DFT results

YMoO3 (space group Pnma, no. 62) by derived from Berry phases for the Born charges (r²SCAN+U) => maximum principal value of the molybdenum Born effective charge tensor 3.53 e